Simulation summary

With CHGNet 0.3.0 (machine-learned potential), we obtain for a sheet of NbS2 a lowest optical phonon at the zone centre (negative if imaginary) of 66.64 cm⁻¹.
With PBEsol, we obtain for InB2N3 in P3m1 (-3.6% uniaxial strain along [0001], other dimensions held) a mean distance to the nearest neighbour of 1.594 Å, a shortest distance from B to its first shell of neighbours of 1.435 Å and a longest distance from B to its first shell of neighbours of 1.714 Å.
With LDA, we obtain for lead zinc sulfide (PbZnS2) in P-6m2, hexagonal a volume of 25.8 Å³/atom.
With HSE06, we obtain for monoclinic sodium hydroxide (+2% biaxial strain in the (001) plane, other dimensions held) a calculated band gap of 4.73 eV.